Simulation summary

Formula, Symmetry, Case, measured, Theory, Remark, Ionization potential (IP) [eV]
Zn2STe, R3m, "(11-20) surface, 4.1 Å film", -, PBE, -, 5.77
HfPtSe4, "C2/m, monoclinic", "freestanding sheet, 1-layer slab", -, HSE06@PBE, -, 5.54
Pb6SnGeI16, -, sheet, -, r²SCAN+D3(BJ), -, 6.08
LaCuOSe, "P4/nmm, tetragonal", "(100) surface plane, 6.0 Å thick", -, PBEsol, -, 3.34
alpha-PbO2-type SnO2, "Pbcn, orthorhombic", "(100) surface plane, 7.2 Å thick", SnO2 (P42/mnm): ionisation energy 8.6 eV, HSE06@PBE, -, 9.31
KAg2SbTe4, I-42m, "(100) surface, 11.0 Å film", -, PBEsol, -, 4.72
zinc-blende SiGe, F-43m, "(110) surface, 4.0 Å film, hydrogen-capped", -, revTPSS, -, 5.10
epsilon-GaTe, P-6m2, "sheet, 1 layer", GaTe (C2/m): ionisation energy 4.95 eV, optB86b-vdW, -, 5.44
SnGe3, "R3m, rhombohedral", "(11-20) surface plane, hydrogen-terminated film, 6.4 Å thick", -, r2SCAN, -, 4.81
AlBNP, "P3m1, trigonal", "(11-20) surface plane, 6.3 Å thick", -, HSE06@PBE, -, 5.75
Mg4SSe3, R3m, "(11-20) surface, 10.3 Å film", -, SCAN, -, 6.45
1T-HfSe2, "P-3m1, trigonal", "freestanding sheet, 4-layer-thick film", -, HSE06, -, 5.93
YScIn2N4, "C2/m, monoclinic", "(010) surface plane, 6.7 Å thick", -, PBE, -, 4.07
zuktamrurite (FeP2), -, "(010) surface plane, 8.4 Å thick", -, LAK, doubtful, 5.38
Al2GaAs3, "Imm2, orthorhombic", "(010) surface plane, 18.3 Å thick", -, SCAN, -, 5.38
AlB2N3, I-4m2, "(100) surface, 8.1 Å film", -, WC, -, 5.45